formula; symmetry; case; method; remark; surface energy [J/m²]; observed
NiTeSe (11-20); #156; t_film = 5.6 Å; PBEsol; -; 0.77; -
AuInTe2 (11-20); #160; t_film = 9.1 Å; PBE; doubtful: it includes the strain energy of another functional's geometry; 0.12; -
Li2AgCl3 (010); #71; t_film = 10.5 Å; PET-OMat-S (machine-learned potential); -; 0.11; -
Ta2MoSi6 (001); #21; t_film = 6.5 Å; r2SCAN+rVV10; doubtful: it includes the strain energy of another functional's geometry; 2.66; -
ordered Mg0.5Zn0.5S0.5Se0.5 (11-20); #156; t_film = 4.0 Å; SevenNet-0 (machine-learned potential); -; 0.34; -
VCrAs2 (010); #26; t_film = 12.3 Å; LDA; -; 2.63; -
Zr4AuP (101); #124; t_film = 4.1 Å; PBE; doubtful: it includes the strain energy of another functional's geometry; 1.63; -
alpha-quartz SiO2; P3221; (0001) surface, 9.1 Å film; r2SCAN; doubtful: it includes the strain energy of another functional's geometry; 2.57; SiO2 (quartz, P3121): mean surface energy = 0.78 J/m² (powder)